First-principles data

According to DFT-r2SCAN, Ca2Rh3Ni [R-3m] has an electronic DOS in a window of about ±0.4 eV centered on the Fermi energy of 0.858 states/eV per atom.
According to DFT-HSE06, orthorhombic Ba4PBr5 [Immm] has a volume per atom of 40.2 A^3/atom.